Ti3Ni4Ge2Si2 (C2/m) | r2SCAN meta-GGA | a-axis lattice constant 7.348 angstrom | unit cell dimension b 12.28 angstrom | c-axis lattice parameter 3.729 angstrom